Computed values

[PBEsol on HSE06 geometries] monoclinic ZrO2, chlorine–nitrogen defect pair (Cl(O)–N(O)), charge +3, spin 1/2, on the O site with 3 Zr at a mean 2.09 Å and the O site with 3 Zr at a mean 2.09 Å, about C1 symmetry, nucleus: Zr with 6 O at 2.07 to 2.34 Å and 1 N at 2.26 Å, 2.26 Å from the atom with the most spin: e²qQ/h (⁹¹Zr) = 29.6 MHz, spin-up minus spin-down electron count in the atom's Voronoi cell = -0.002 electrons
[DFT (PBEsol)] Cu [Fm-3m], randomly placed Pt atoms on Cu sites, 12.0 for every 100 atomic sites of the perfect crystal: ρ = 11.2 g/cc, ΔV/V0 vs. the defect-free crystal with equal site count (uncertainty ≥ 0.5 percentage points) = 4.9 %
[rev-vdW-DF2] reaction SiH3Cl* → SiH3* + Cl* on Si-terminated PtSi(011) (axes b < a < c) precovered with 3.8 CH3 per nm², slab cell with a surface area of 1.58 nm² (remark: not checked against measurements): reaction energy relative to isolated adsorbed species, without coadsorbate interactions = -1.39 eV
[r²SCAN+rVV10] otherwise H-covered Si(111), reaction Si3H8(g) → SiH(SiH3)2* + H* (dissociative adsorption) at two neighbouring top atoms (bare Si and bare Si), 1.15 nm² cell: zero-point energy correction to the activation energy from the adsorbed state = -0.05 eV, ΔZPE of the transition state relative to the separated reactants = -0.04 eV, zero-point correction to E_ads before reaction = 0.01 eV, change in the product's energy relative to the separated reactants on including ZPE = 0.06 eV
[harmonic transition-state theory on RPBE//rev-vdW-DF2] SiH3Cl* → SiH3* + Cl* over Si-terminated NiSi2(111) in the presence of 5.2 CH2CHCH2 per nm², slab cell with a surface area of 1.15 nm² (remark: the surface itself rearranges; the layer has a lower arrangement that the search missed; the layer rearranges into a higher form than its reference, and a lower one may exist; the search may have missed a lower arrangement of the layer; only an estimate, as no saddle converged): 300 °C reverse rate constant per site at unit coverages, log10(k/s⁻¹) = -8.8
[r²SCAN on r²SCAN+rVV10 geometries] free-standing (101) slab of tetragonal (P42/nmc) HfO2 with 5 cation layers, indexing cell 3.6 Å × 3.6 Å × 5.2 Å, HF uptake of 4 per 45 Å² per side (remark: not checked against measurements; the bare film is only metastable; it may have no barrier to the lower form; only metastable): reaction energy per HF taken up by the bare film (negative if exothermic) = -1.655 eV
[PBEsol ΔSCF on r²SCAN geometries] TaN(001)/a-Al2O3/TaN(001) stack, O atom (bonded to 3 Al at 1.80 to 1.90 Å; 3.8 Å into the amorphous Al2O3 from the electrode's outer plane) in a stack (remark: atoms' shifts narrowly missed their lab check; one small model of the interface; the stack has a lower, rebuilt form; the shift's zero is unsure by a few tenths of an eV): ΔEB(O 1s) relative to the a-Al2O3 average taken 3–5.5 Å from the metal electrode = -0.54 eV, initial-state O 1s binding-energy shift, referenced to the average in the a-Al2O3 at 3–5.5 Å from the metal = -0.48 eV, screening contribution to the O 1s binding energy shift relative to the average at 3–5.5 Å from the metal in amorphous Al2O3 = -0.06 eV
[r²SCAN with semicore states] amorphous Ga-Zn oxide (Ga:Zn = 1:2), O atom (bonded to 2 Ga and 1 Zn at 1.85 to 2.04 Å), defect-free, quenched sample 4 (remark: such values missed their lab check; a learned potential made the glass): ¹⁷O QCC (C_Q) = 4.95 MHz
[rev-vdW-DF2//r²SCAN+rVV10] MgF2 (110) surface, ligand transfer F* + BCl3 → Cl* + BFCl2, which hands Cl to a top Mg atom (originally bonded to 5 F; already with 1 Cl in place of as many F), 1.58 nm² slab cell (remark: r2SCAN+rVV10 missed its lab check on barriers; a lower path may exist): Ea from the adsorbed state = 0.96 eV, transition-state energy relative to the separated reactants = 0.18 eV, ETS − E_products(ads) = 0.27 eV
[HISS] a C dangling bond (backed by three C, a C on a Si site of the top layer) near the interface of SiO2 on the polar faces of 4H-SiC (model 4), 0.9 Å into the 4H-SiC from interface 1, the Si face, (0001), of 4H-SiC against SiO2, total charge -1, reaction: C-H → bare C + H in a nearby bond (remark: one path at one site in one model; the bonds that change differ from those named; the products have a lower arrangement; the same calculation in HSE06 missed its lab check): reverse activation energy = 1.48 eV
[HSE06 ΔSCF] amorphous Al2O3 on (-201) β-Ga2O3, O atom (bonded to 3 Al at 1.74 to 1.99 Å; 2.0 Å from the defect's centre; 4.1 Å into the amorphous Al2O3 from the interface) at an O vacancy (charge +2; 2.6 Å into the amorphous Al2O3 from the interface) in a stack (remark: atoms' shifts narrowly missed their lab check; one small model of the interface; the glass has partly ordered; includes a wider rearrangement of the stack; includes this model's interface dipole): O 1s XPS binding-energy shift relative to the mean peak position in defect-free β-Ga2O3 = 0.80 eV
[BEEF-vdW on rev-vdW-DF2 geometries] bare MgO(100), ordered monolayer of the thiol C8H18S (R-SH → RS* + H*, R = octyl, H* on a surface anion) (remark: not checked against measurements; a small difference, which magnifies errors; at one density or more, protons moved, so the layer isn't quite the equation's product): differential reaction energy per molecule from 3.25 to 3.79 molecules/nm² (negative = favorable) = -1.0 eV, differential reaction energy per molecule from 3.79 to 4.55 molecules/nm² (negative = favorable) = -0.7 eV